Relaxed structures from a DFT study of these cases:
- an O vacancy with added F near the interface of amorphous Hf0.5Zr0.5O2 on amorphous SiO2
- an O vacancy near the interface of amorphous Hf0.5Zr0.5O2 on amorphous SiO2

They can include metastable forms and reference structures, such as a clean host or a free molecule. Learned potentials proposed many of the starting structures, and made any amorphous part.

A periodic cell (FHf20O150Si35Zr20, charge +1), relaxed in r2SCAN:
226
Lattice="11 0 0 0 11 0 0 0 24.4819" pbc="T T T"
O 6.965 3.691 0.048
Hf 7.962 7.352 0.123
Si 7.925 2.376 0.178
Zr 3.208 10.753 0.253
O 0.67 8.667 0.457
O 1.119 3.27 0.558
O 6.968 1.262 0.944
Hf 4.252 7.594 0.927
O 9.243 2.805 1.063
Zr 10.554 4.675 1.156
O 6.176 7.981 1.224
O 1.503 0.253 1.304
Hf 10.723 10.277 1.271
O 8.986 8.726 1.393
O 8.634 5.848 1.466
Zr 7.232 10.103 1.495
O 3.917 0.869 1.886
O 3.316 9.241 1.938
O 9.031 0.17 2.004
Zr 2.176 2.13 2.088
O 0.581 5.936 2.327
O 4.172 3.346 2.491
O 3.378 6.7 2.508
Hf 5.637 1.942 2.71
O 5.799 10.809 2.945
O 0.2 1.638 3.027
O 7.348 3.01 2.978
O 0.19 9.11 2.969
Hf 9.245 1.937 3.11
O 9.771 4.165 3.228
Hf 7.825 4.986 3.174
Hf 1.642 7.663 3.308
O 7.521 9.165 3.331
Zr 9.316 8.279 3.446
O 1.674 3.612 3.45
O 5.902 5.487 3.612
Zr 3.67 10.468 3.552
Zr 3.904 5.019 3.662
O 2.537 1.055 3.971
O 8.294 6.65 4.306
O 8.201 0.643 4.393
Zr 0.335 5.036 4.393
O 10.91 7.149 4.511
O 2.705 8.79 4.591
O 5.374 1.706 4.672
O 2.167 6.027 4.674
Zr 6.672 10.166 4.892
Hf 1.123 2.062 5.028
O 9.989 2.424 5.236
O 4.668 10.207 5.269
O 3.89 3.915 5.386
O 7.576 4.421 5.422
O 9.257 9.095 5.366
O 6.16 8.219 5.504
O 4.469 6.337 5.641
O 0.297 0.234 5.658
Zr 6.52 6.252 5.678
O 1.267 3.926 5.892
Zr 9.223 0.41 6.123
O 10.149 5.337 6.117
Hf 4.156 8.406 6.22
Hf 4.486 2.233 6.386
Zr 9.843 7.361 6.356
Zr 8.981 3.69 6.61
Hf 2.779 5.208 6.639
O 2.459 1.673 6.658
O 7.314 10.701 6.753
O 8.025 6.759 7.119
O 0.535 8.092 7.203
Zr 0.919 10.143 7.184
O 8.421 1.867 7.262
O 2.85 9.73 7.403
O 4.895 0.609 7.605
O 3.232 7.04 7.577
O 5.955 2.938 7.653
O 9.893 10.36 7.802
O 3.467 3.744 8.013
O 5.129 8.792 7.977
O 1.283 5.56 8.072
O 0.071 3.043 8.172
O 5.833 5.8 8.237
Zr 6.786 1.029 8.31
Zr 1.898 2.283 8.574
O 8.818 4.282 8.578
O 1.028 0.438 8.719
Hf 1.718 7.46 8.864
Hf 7.814 6.078 9.049
Hf 4.027 10.382 9.029
Hf 5.153 4.054 9.328
Zr 10.862 4.686 9.293
O 9.834 6.592 9.253
Hf 4.936 7.421 9.424
O 3.392 1.313 9.633
O 0.487 8.972 9.702
O 6.059 10.51 9.693
O 8.467 1.14 9.758
O 3.219 8.552 9.752
Zr 10.206 10.85 9.784
O 6.964 7.671 9.881
O 6.013 2.256 10.146
O 3.831 5.846 10.073
O 6.92 4.665 10.303
O 1.462 3.637 10.422
O 1.132 6.304 10.553
Hf 8.018 2.943 10.67
O 9.139 9.345 10.768
O 9.871 3.773 11.002
Zr 10.478 7.705 10.975
Zr 7.115 9.442 11.041
O 10.985 1.029 11.133
O 4.039 3.676 11.112
O 5.145 8.37 11.426
Hf 4.234 1.701 11.512
Hf 2.648 5.09 11.533
O 3.882 10.625 11.454
O 8.96 6.639 11.861
Hf 0.315 2.728 11.978
O 7.33 10.927 12.306
Si 4.222 9.339 12.357
O 2.45 1.986 12.514
O 7.926 2.454 12.548
O 0.435 7.737 12.703
O 5.476 1.666 13.04
O 7.339 8.256 13.021
O 1.111 4.424 13.119
Si 7.03 1.249 13.18
O 3.651 5.804 13.216
O 3.026 8.655 13.248
Si 8.403 7.024 13.296
O 5.255 9.786 13.573
O 1.706 10.797 13.752
Si 1.809 1.384 13.907
O 0.334 2.017 13.873
O 7.657 5.814 14.062
Si 6.299 8.75 14.204
O 9.713 4.254 14.329
Si 0.086 7.527 14.254
O 9.469 7.641 14.355
Si 2.18 9.436 14.432
Si 4.245 6.435 14.522
O 5.532 7.368 14.54
Si 0.316 4.563 14.569
O 7.435 0.945 14.724
O 0.521 6.129 14.918
O 0.91 8.664 15.043
O 2.756 1.792 15.14
Si 8.387 4.787 15.08
O 7.205 3.688 15.383
O 7.188 9.374 15.378
O 4.874 4.994 15.598
O 3.344 6.994 15.746
O 3.139 9.777 15.673
Si 7.691 10.857 15.868
O 0.669 3.818 15.966
O 4.956 2.451 16.315
Si 5.884 3.731 16.273
O 9.235 10.902 16.349
O 8.812 5.489 16.472
Si 3.427 1.974 16.587
O 3.939 4.864 16.769
O 0.374 1.337 17.008
O 6.792 0.17 17.175
Si 3.876 6.51 17.213
Si 3.328 10.07 17.231
Si 0.897 2.88 17.263
O 3.436 0.641 17.463
O 2.496 2.929 17.494
Si 10.04 0.583 17.581
O 5.371 6.935 17.562
F 6.266 4.184 17.718
O 4.764 9.508 17.656
Si 8.877 5.663 18.08
O 2.26 9.345 18.193
Si 6.094 10.195 18.246
O 9.167 1.734 18.334
O 2.87 6.782 18.402
O 10.184 6.497 18.545
O 0.194 3.357 18.646
O 6.952 8.874 18.606
O 7.634 6.439 18.669
O 10.335 10.472 18.717
O 8.769 4.238 18.791
Si 6.377 7.368 18.777
Si 9.697 3.011 19.191
Si 2.41 8.12 19.244
O 5.821 0.074 19.562
O 1.013 7.786 19.879
Si 10.52 7.216 19.96
O 5.672 7.115 20.198
Si 9.761 10.132 20.204
O 9.626 8.524 20.308
O 3.474 8.467 20.415
O 8.288 10.728 20.46
Si 6.866 0.429 20.74
O 7.07 2.018 20.849
O 9.566 2.78 20.795
O 10.386 6.142 21.17
Si 4.547 7.573 21.262
O 10.775 10.82 21.27
Si 8.216 2.778 21.709
O 3.757 6.291 21.842
O 7.679 4.259 22.052
O 6.211 10.914 22.114
O 5.296 8.459 22.406
Si 0.33 0.302 22.707
O 0.905 1.84 22.687
Si 10.59 6.575 22.731
O 0.974 7.482 22.654
O 5.101 4.244 22.766
O 2.496 4.097 22.895
Si 3.766 5.138 23.005
O 1.636 10.258 23.021
O 8.409 2.003 23.138
Si 6.035 9.706 23.142
Si 6.605 4.616 23.226
O 9.357 7.45 23.238
Si 1.866 2.785 23.621
O 6.736 6.152 23.619
Si 1.518 8.651 23.595
O 10.721 5.344 23.787
O 10.339 0.017 23.919
O 7.425 9.331 23.89
O 3.096 8.597 23.978
O 2.997 1.787 24.229
O 3.851 5.91 24.418
O 5.177 10.241 24.427

A periodic cell (FHf20O150Si35Zr20, charge +1), relaxed in HSE06:
226
Lattice="11 0 0 0 11 0 0 0 24.4819" pbc="T T T"
O 6.969 3.66 0.139
Si 7.948 2.357 0.216
Hf 7.939 7.324 0.16
Zr 3.174 10.698 0.266
O 0.648 8.614 0.426
O 1.106 3.245 0.576
Hf 4.258 7.572 0.918
O 6.993 1.218 0.953
O 9.261 2.786 1.105
Zr 10.559 4.676 1.132
Hf 10.712 10.216 1.24
O 1.477 0.213 1.33
O 6.173 7.988 1.294
O 8.964 8.698 1.417
O 8.657 5.809 1.48
Zr 7.236 10.065 1.521
O 3.905 0.831 1.897
O 3.296 9.211 1.935
O 9.053 0.138 2.01
Zr 2.162 2.082 2.1
O 0.607 5.886 2.318
O 4.191 3.328 2.509
O 3.41 6.674 2.511
Hf 5.642 1.919 2.713
O 0.192 9.054 2.947
O 5.803 10.786 2.948
O 7.362 2.975 3.004
O 0.218 1.619 3.078
Hf 9.265 1.906 3.113
O 9.798 4.142 3.238
Hf 7.858 4.945 3.19
Hf 1.664 7.628 3.297
O 7.552 9.186 3.371
O 1.695 3.569 3.464
Zr 9.33 8.277 3.473
Zr 3.671 10.44 3.546
O 5.935 5.457 3.644
Zr 3.939 4.999 3.661
O 2.546 1.018 3.985
O 8.299 6.645 4.296
O 8.228 0.623 4.406
Zr 0.371 4.997 4.372
O 10.924 7.103 4.492
O 2.733 8.76 4.573
O 5.382 1.686 4.676
O 2.192 5.999 4.656
Zr 6.671 10.179 4.903
Hf 1.144 2.038 5.047
O 10 2.422 5.277
O 4.671 10.193 5.257
O 3.92 3.924 5.391
O 9.318 9.058 5.385
O 7.625 4.423 5.452
O 6.184 8.229 5.532
O 4.503 6.343 5.639
O 0.31 0.231 5.727
Zr 6.55 6.267 5.654
O 1.292 3.918 5.889
Zr 9.233 0.426 6.135
O 10.188 5.306 6.113
Hf 4.165 8.405 6.216
Zr 9.893 7.325 6.333
Hf 4.499 2.237 6.387
Zr 9.021 3.695 6.627
Hf 2.791 5.213 6.626
O 2.485 1.696 6.684
O 7.333 10.723 6.744
O 8.083 6.717 7.103
O 8.414 1.891 7.245
O 0.535 8.085 7.203
Zr 0.885 10.134 7.263
O 2.826 9.736 7.438
O 3.231 7.053 7.547
O 4.934 0.611 7.607
O 5.957 2.943 7.657
O 9.871 10.417 7.832
O 3.481 3.763 8.01
O 5.132 8.819 7.981
O 1.305 5.577 8.091
O 0.091 3.11 8.204
O 5.876 5.842 8.231
Zr 6.803 1.045 8.308
Zr 1.911 2.307 8.589
O 1.004 0.498 8.734
O 8.777 4.2 8.712
Hf 1.756 7.48 8.869
Hf 7.83 6.144 9.047
Hf 4.062 10.384 9.023
Hf 5.16 4.098 9.303
Zr 10.942 4.723 9.349
O 9.852 6.565 9.26
Hf 4.987 7.45 9.432
O 3.418 1.32 9.61
O 0.493 9.017 9.63
O 8.52 1.277 9.719
O 6.138 10.538 9.707
O 3.26 8.555 9.767
Zr 10.192 10.941 9.793
O 7.031 7.753 9.855
O 3.889 5.862 10.027
O 6.102 2.33 10.143
O 6.912 4.765 10.33
O 1.476 3.665 10.423
Hf 8.104 3.123 10.462
O 1.149 6.358 10.568
O 9.127 9.428 10.748
Zr 10.471 7.783 10.922
O 10.977 1.108 11.12
O 4.068 3.675 11.051
O 9.882 3.802 11.091
Zr 7.124 9.497 11.117
O 5.217 8.379 11.39
O 3.994 10.628 11.41
Hf 4.274 1.717 11.479
Hf 2.749 5.124 11.554
O 8.971 6.781 11.864
Hf 0.371 2.759 12.035
O 7.465 0.16 12.207
Si 4.256 9.32 12.318
O 2.488 1.982 12.453
O 0.372 7.969 12.627
O 5.497 1.704 13.019
O 8.012 2.594 13.141
O 1.353 4.418 13.115
O 3.79 5.749 13.13
O 7.331 8.286 13.128
O 3.005 8.669 13.115
Si 6.986 1.216 13.311
Si 8.447 7.092 13.331
O 5.294 9.71 13.548
O 0.39 1.885 13.823
Si 1.931 1.466 13.916
O 10.004 4.474 14.006
O 7.765 5.812 14.027
O 2.234 10.915 14.004
Si 0.129 7.712 14.188
Si 6.202 8.607 14.313
O 7.769 3.233 14.433
O 9.522 7.694 14.388
Si 2.372 9.397 14.443
Si 0.533 4.766 14.499
Si 4.461 5.927 14.575
O 5.455 7.227 14.595
O 7.223 0.699 14.79
Si 8.597 4.647 14.779
O 0.727 6.334 14.756
O 0.928 8.881 14.939
O 2.711 2.229 15.082
O 5.217 4.556 15.078
O 7.03 9.227 15.548
O 3.365 9.252 15.703
O 3.406 6.21 15.79
O 0.68 4.016 15.917
Si 7.568 10.715 15.988
O 8.873 5.077 16.322
O 9.121 10.865 16.403
Si 5.3 3.797 16.517
Si 3.122 1.921 16.611
O 4.677 2.32 16.662
F 6.815 3.58 16.85
O 0.064 1.565 16.885
O 2.73 0.42 16.991
Si 0.689 3.04 17.213
Si 3.184 9.897 17.178
O 6.758 0.162 17.292
Si 3.875 6.163 17.343
Si 9.874 0.701 17.577
O 2.249 2.867 17.583
O 4.597 4.741 17.618
O 4.959 7.326 17.627
Si 8.653 5.603 17.873
O 4.561 9.933 17.931
O 7.313 6.462 17.962
O 2.18 9.035 18.082
O 8.981 1.813 18.371
O 2.673 6.43 18.365
Si 6.008 10.306 18.41
O 10.905 3.587 18.52
O 9.855 6.518 18.481
Si 6.217 7.402 18.639
O 6.782 8.915 18.701
O 10.313 10.646 18.722
O 8.455 4.345 18.854
Si 2.333 7.819 19.141
Si 9.471 3.144 19.16
O 5.85 0.199 19.718
O 0.911 7.593 19.786
Si 10.371 7.189 19.872
O 5.76 6.957 20.135
O 9.611 8.586 20.206
Si 9.775 10.192 20.185
O 3.447 8.193 20.274
O 8.33 10.805 20.542
O 9.51 2.921 20.774
Si 6.917 0.498 20.866
O 7.066 2.087 20.987
O 10.225 6.169 21.135
Si 4.594 7.449 21.16
O 10.829 10.792 21.264
Si 8.233 2.868 21.776
O 3.851 6.194 21.849
O 7.681 4.327 22.176
O 6.28 10.935 22.225
O 5.297 8.458 22.255
O 0.905 7.478 22.601
Si 0.348 0.272 22.704
O 0.914 1.81 22.702
Si 10.522 6.567 22.688
O 2.502 4.052 22.921
O 5.097 4.157 22.878
Si 3.776 5.084 23.038
O 1.646 10.227 23.042
Si 6.008 9.646 23.117
O 8.48 2.066 23.181
O 9.295 7.418 23.249
Si 6.576 4.594 23.337
Si 1.861 2.751 23.646
Si 1.498 8.601 23.567
O 10.697 5.347 23.765
O 6.634 6.127 23.758
O 7.37 9.262 23.919
O 10.343 10.978 23.901
O 3.065 8.532 23.976
O 2.966 1.744 24.283
O 3.816 5.884 24.434
O 5.099 10.133 24.387

A periodic cell (FHf20O150Si35Zr20, net moment 1 μB), relaxed in HSE06:
226
Lattice="11 0 0 0 11 0 0 0 24.4819" pbc="T T T"
O 6.99 3.711 0.049
Hf 8.017 7.374 0.14
Si 7.945 2.396 0.181
Zr 3.298 10.775 0.233
O 0.714 8.764 0.52
O 1.171 3.265 0.556
O 6.982 1.289 0.938
Hf 4.305 7.607 0.917
O 9.257 2.824 1.075
Zr 10.588 4.651 1.144
O 6.224 8.005 1.223
O 1.636 0.243 1.303
O 9.005 8.746 1.406
Hf 10.793 10.402 1.382
O 8.695 5.874 1.514
Zr 7.244 10.1 1.489
O 3.972 0.902 1.892
O 3.436 9.273 1.916
O 8.988 0.167 1.993
Zr 2.199 2.096 2.082
O 0.643 5.866 2.307
O 3.427 6.705 2.495
O 4.178 3.384 2.554
Hf 5.647 1.958 2.728
O 0.154 1.411 2.908
O 5.837 10.814 2.949
O 7.362 3.023 2.995
O 0.201 9.102 2.992
Hf 9.241 1.906 3.108
O 9.803 4.13 3.225
Hf 7.893 4.981 3.212
Hf 1.648 7.625 3.291
O 7.534 9.145 3.326
O 1.525 3.451 3.447
Zr 9.33 8.272 3.421
Zr 3.714 10.46 3.53
O 5.979 5.523 3.646
Zr 4.013 5.079 3.7
O 2.532 1.012 3.946
O 8.209 0.612 4.394
Zr 0.381 4.975 4.367
O 8.347 6.654 4.352
O 10.936 7.099 4.449
O 2.745 8.753 4.534
O 2.204 5.971 4.633
O 5.357 1.685 4.673
Zr 6.688 10.127 4.878
Hf 1.145 1.99 5.042
O 10.024 2.359 5.196
O 4.692 10.161 5.239
O 9.295 9.069 5.338
O 3.909 3.89 5.369
O 7.632 4.418 5.443
O 6.176 8.185 5.504
O 4.503 6.299 5.627
O 0.316 0.177 5.705
Zr 6.563 6.241 5.715
O 1.294 3.884 5.867
Zr 9.239 0.36 6.108
O 10.183 5.293 6.061
Hf 4.153 8.372 6.195
Zr 9.856 7.307 6.276
Hf 4.489 2.21 6.399
Zr 9.046 3.641 6.598
Hf 2.784 5.152 6.632
O 2.466 1.647 6.658
O 7.337 10.662 6.727
O 8.077 6.747 7.117
O 8.428 1.832 7.211
O 0.506 8.037 7.18
Zr 0.894 10.083 7.24
O 2.837 9.7 7.387
O 3.198 7.004 7.519
O 4.925 0.558 7.585
O 5.965 2.88 7.654
O 9.874 10.339 7.803
O 3.482 3.688 7.991
O 5.121 8.73 7.952
O 0.093 3.014 8.13
O 1.288 5.503 8.067
O 5.863 5.752 8.189
Zr 6.808 0.975 8.286
O 8.856 4.243 8.529
Zr 1.897 2.231 8.586
O 0.996 0.413 8.739
Hf 1.708 7.4 8.853
Hf 7.831 6.013 9.026
Hf 4.066 10.321 9.007
Hf 5.164 4.006 9.319
Zr 10.887 4.618 9.305
O 9.837 6.491 9.303
Hf 4.94 7.359 9.407
O 3.406 1.252 9.588
O 8.471 1.112 9.713
O 3.223 8.486 9.715
O 0.463 8.915 9.653
O 6.113 10.428 9.654
Zr 10.171 10.798 9.787
O 6.96 7.586 9.869
O 3.87 5.77 10.024
O 6.019 2.194 10.13
O 6.947 4.593 10.263
O 1.458 3.552 10.39
O 1.145 6.253 10.543
Hf 8.034 2.874 10.674
O 9.111 9.283 10.732
O 9.888 3.692 10.983
Zr 10.444 7.654 10.952
O 4.056 3.625 11.097
Zr 7.089 9.337 11.055
O 10.908 0.955 11.153
O 5.136 8.311 11.391
O 3.954 10.568 11.381
Hf 4.275 1.646 11.465
Hf 2.683 5.064 11.557
O 8.947 6.639 11.905
Hf 0.344 2.64 11.988
Si 4.213 9.286 12.326
O 7.332 10.839 12.256
O 2.444 1.876 12.401
O 7.934 2.354 12.531
O 0.408 7.745 12.635
O 5.489 1.565 13.009
O 1.183 4.355 13.092
O 7.263 8.148 13.09
O 2.931 8.714 13.139
Si 7.039 1.144 13.152
O 3.589 5.843 13.16
Si 8.406 6.992 13.358
O 5.225 9.679 13.567
Si 1.961 1.476 13.922
O 0.419 1.899 13.855
O 7.762 5.762 14.167
Si 0.099 7.576 14.194
O 2.173 10.928 14.184
O 9.846 4.252 14.277
Si 6.195 8.606 14.275
O 9.491 7.676 14.351
Si 0.424 4.606 14.547
Si 4.415 5.96 14.54
Si 2.296 9.376 14.493
O 5.381 7.273 14.616
O 7.448 0.812 14.676
O 5.27 4.589 14.689
O 0.607 6.186 14.823
O 2.89 2.318 14.929
O 0.863 8.785 14.919
Si 8.546 4.71 15.123
O 7.096 9.295 15.424
O 7.505 3.508 15.464
O 3.219 9.171 15.802
Si 5.962 3.77 15.879
O 3.552 6.037 15.922
Si 7.657 10.777 15.872
O 0.745 3.868 15.95
Si 3.498 2.097 16.407
O 5.048 2.545 16.363
O 9.192 10.862 16.396
O 9.04 5.436 16.482
O 3.367 0.564 16.796
O 0.312 1.386 16.958
O 6.767 0.192 17.148
Si 0.924 2.889 17.228
F 6.095 4.684 17.166
Si 3.324 10.029 17.166
O 2.522 2.836 17.459
Si 3.917 6.304 17.479
Si 10 0.635 17.575
O 5.286 7.142 17.61
O 4.717 9.685 17.838
Si 8.933 5.73 18.067
O 2.709 7.084 18.185
O 9.14 1.814 18.308
O 2.236 9.628 18.293
Si 6.101 10.3 18.3
O 4.015 4.948 18.414
O 7.648 6.556 18.46
O 0.198 3.397 18.595
O 10.207 6.579 18.595
Si 6.388 7.454 18.749
O 6.946 8.977 18.669
O 8.774 4.339 18.85
O 10.332 10.586 18.762
Si 9.701 3.079 19.162
Si 2.4 8.291 19.208
O 5.889 0.238 19.581
O 1.03 7.952 19.924
Si 10.564 7.316 19.988
O 5.789 7.144 20.218
Si 9.785 10.207 20.243
O 9.634 8.601 20.335
O 3.537 8.473 20.359
O 8.329 10.823 20.525
Si 6.909 0.521 20.783
O 9.602 2.826 20.772
O 7.096 2.105 20.923
O 10.468 6.225 21.19
Si 4.604 7.594 21.215
O 10.8 10.852 21.336
Si 8.285 2.843 21.728
O 3.815 6.318 21.815
O 7.769 4.325 22.093
O 6.241 10.948 22.127
O 5.314 8.494 22.387
O 0.978 1.87 22.684
O 5.164 4.282 22.745
O 1.024 7.511 22.743
Si 0.387 0.342 22.751
Si 10.648 6.604 22.76
O 2.564 4.118 22.899
Si 3.826 5.172 22.975
O 1.688 10.293 23.048
Si 6.084 9.715 23.124
O 8.476 2.056 23.151
Si 6.655 4.651 23.235
O 9.409 7.463 23.264
Si 1.938 2.806 23.62
O 6.774 6.175 23.66
Si 1.547 8.706 23.657
O 10.754 5.355 23.8
O 7.466 9.33 23.876
O 10.437 0.102 24.003
O 3.133 8.64 24.007
O 3.062 1.803 24.228
O 3.901 5.942 24.387
O 5.25 10.252 24.427

A periodic cell (FHf20O150Si35Zr20, charge -1), relaxed in HSE06:
226
Lattice="11 0 0 0 11 0 0 0 24.4819" pbc="T T T"
O 6.995 3.715 0.097
Si 7.952 2.399 0.208
Hf 7.99 7.371 0.155
Zr 3.267 10.766 0.25
O 0.701 8.739 0.487
O 1.16 3.285 0.571
O 6.984 1.282 0.946
Hf 4.287 7.608 0.923
O 9.261 2.825 1.105
Zr 10.573 4.666 1.153
O 6.201 8.012 1.241
O 1.583 0.253 1.302
Hf 10.765 10.358 1.331
O 8.999 8.756 1.394
O 8.677 5.888 1.537
Zr 7.236 10.107 1.49
O 3.951 0.892 1.902
O 3.397 9.276 1.918
O 9.004 0.171 1.988
Zr 2.186 2.105 2.095
O 0.625 5.884 2.305
O 4.174 3.38 2.547
O 3.412 6.71 2.503
Hf 5.636 1.958 2.737
O 5.825 10.81 2.949
O 0.167 1.483 2.966
O 7.355 3.018 3.013
O 0.189 9.1 2.968
Hf 9.237 1.91 3.122
O 9.793 4.143 3.238
Hf 7.872 4.984 3.244
Hf 1.638 7.635 3.294
O 7.524 9.14 3.31
O 1.561 3.497 3.449
Zr 9.318 8.269 3.416
Zr 3.7 10.467 3.542
Zr 3.979 5.067 3.707
O 5.952 5.508 3.663
O 2.521 1.016 3.956
O 8.19 0.604 4.384
Zr 0.364 4.995 4.369
O 8.333 6.662 4.362
O 10.92 7.115 4.447
O 2.723 8.77 4.537
O 2.183 5.99 4.639
O 5.319 1.688 4.669
Zr 6.68 10.106 4.879
Hf 1.114 1.999 5.033
O 9.995 2.356 5.206
O 4.684 10.157 5.241
O 9.263 9.079 5.319
O 3.874 3.894 5.372
O 7.626 4.43 5.452
O 6.152 8.17 5.5
O 4.471 6.298 5.636
O 0.287 0.18 5.696
Zr 6.527 6.228 5.751
O 1.259 3.895 5.863
Zr 9.208 0.369 6.11
O 10.163 5.313 6.061
Hf 4.125 8.372 6.203
Zr 9.823 7.319 6.272
Hf 4.444 2.207 6.401
Zr 9.046 3.643 6.616
Hf 2.748 5.159 6.643
O 2.425 1.655 6.656
O 7.305 10.665 6.719
O 8.053 6.772 7.122
O 8.386 1.841 7.204
O 0.474 8.038 7.175
Zr 0.864 10.084 7.233
O 2.807 9.708 7.383
O 3.148 7.015 7.509
O 4.887 0.561 7.583
O 5.92 2.889 7.637
O 9.834 10.325 7.782
O 5.092 8.728 7.95
O 3.439 3.69 7.985
O 0.033 3.038 8.098
O 1.256 5.507 8.083
O 5.839 5.764 8.157
Zr 6.766 0.986 8.289
O 8.813 4.261 8.521
Zr 1.839 2.241 8.587
O 0.935 0.432 8.709
Hf 1.672 7.407 8.865
Hf 7.802 6.032 9.027
Hf 4.039 10.324 9.015
Hf 5.122 4.006 9.312
Zr 10.838 4.629 9.312
O 9.798 6.494 9.335
Hf 4.917 7.358 9.411
O 3.347 1.25 9.573
O 0.434 8.927 9.639
O 8.427 1.124 9.701
O 3.195 8.483 9.707
O 6.077 10.44 9.65
Zr 10.118 10.803 9.77
O 6.942 7.6 9.868
O 3.839 5.769 10.017
O 5.974 2.204 10.101
O 6.896 4.614 10.252
O 1.398 3.55 10.367
O 1.114 6.278 10.57
Hf 7.964 2.884 10.674
O 9.075 9.289 10.723
O 9.824 3.694 10.959
Zr 10.43 7.68 10.987
O 10.877 0.96 11.105
O 3.998 3.609 11.062
Zr 7.064 9.363 11.084
O 3.892 10.552 11.341
O 5.12 8.309 11.353
Hf 4.172 1.641 11.477
Hf 2.647 5.053 11.568
Hf 0.267 2.646 11.98
O 8.979 6.675 11.986
O 7.327 10.902 12.225
Si 4.188 9.273 12.286
O 2.36 1.894 12.411
O 7.849 2.411 12.531
O 0.381 7.905 12.66
O 5.419 1.545 12.966
O 1.046 4.348 13.07
O 3.598 5.759 13.129
O 7.263 8.219 13.077
O 2.947 8.648 13.106
Si 6.978 1.182 13.15
Si 8.409 7.081 13.421
O 5.222 9.708 13.485
O 0.284 1.834 13.802
Si 1.825 1.409 13.906
O 2.044 10.844 14.018
O 7.741 5.897 14.249
Si 0.073 7.645 14.215
O 9.672 4.211 14.289
Si 6.149 8.627 14.253
O 9.475 7.85 14.377
Si 0.245 4.606 14.514
O 5.358 7.276 14.512
Si 2.339 9.344 14.459
Si 4.374 5.943 14.559
O 7.402 0.848 14.662
O 0.446 6.184 14.739
O 2.686 2.198 14.981
O 5.128 4.612 14.988
O 0.975 8.7 15.018
Si 8.38 4.716 15.18
O 7.018 9.343 15.414
O 7.243 3.698 15.584
O 3.393 9.315 15.674
O 3.374 6.354 15.793
O 0.652 3.91 15.908
Si 7.603 10.821 15.865
O 4.853 2.39 16.352
Si 5.723 3.807 16.432
O 9.139 10.913 16.392
Si 3.32 2.023 16.462
O 9.069 5.385 16.504
O 2.945 0.526 16.943
O 0.201 1.479 16.939
Si 3.271 9.983 17.143
O 6.754 0.236 17.158
Si 0.827 2.973 17.212
Si 4.005 6.201 17.288
O 4.759 4.815 17.421
O 2.415 2.92 17.471
Si 9.922 0.708 17.574
O 5.111 7.371 17.583
F 6.557 3.404 17.783
O 4.639 9.915 17.918
Si 8.828 5.747 18.048
O 2.251 9.142 18.068
O 7.457 6.528 18.196
Si 6.084 10.379 18.322
O 9.081 1.863 18.366
O 2.854 6.532 18.39
O 0.106 3.494 18.575
O 10.027 6.686 18.593
Si 6.3 7.498 18.658
O 6.888 9.014 18.66
O 10.305 10.636 18.736
O 8.734 4.45 18.988
Si 2.461 7.923 19.121
Si 9.635 3.152 19.186
O 5.939 0.289 19.627
O 1.076 7.702 19.861
Si 10.543 7.298 19.982
O 5.822 7.103 20.165
Si 9.826 10.258 20.234
O 3.539 8.347 20.28
O 9.753 8.656 20.383
O 8.369 10.838 20.586
Si 6.95 0.549 20.825
O 9.611 2.865 20.803
O 7.114 2.13 20.992
O 10.386 6.218 21.194
Si 4.637 7.55 21.165
O 10.868 10.922 21.289
Si 8.308 2.876 21.766
O 3.875 6.281 21.82
O 7.783 4.35 22.153
O 6.265 10.967 22.16
O 5.316 8.502 22.324
Si 0.401 0.355 22.735
O 0.982 1.885 22.71
O 0.99 7.516 22.705
O 5.165 4.242 22.799
Si 10.61 6.607 22.751
O 2.566 4.12 22.914
Si 3.84 5.158 22.994
O 1.694 10.295 23.048
Si 6.063 9.708 23.11
O 8.508 2.082 23.188
Si 6.651 4.645 23.278
O 9.379 7.464 23.281
Si 1.936 2.818 23.645
Si 1.541 8.693 23.625
O 6.731 6.174 23.696
O 10.735 5.368 23.807
O 7.433 9.319 23.889
O 10.422 0.074 23.957
O 3.119 8.619 23.998
O 3.05 1.812 24.265
O 3.891 5.938 24.402
O 5.207 10.233 24.407
